low-density a-InGaZnO4 (ρ = 5.24 g/cm³), O atom (bonded to 2 In and 1 Zn at 1.94 to 2.16 Å), defect-free, quenched sample 4 by HSE06 on r2SCAN geometries (remark: such values missed their lab check; a learned potential made the glass) -> quadrupole coupling C_Q of ¹⁷O 3.72 MHz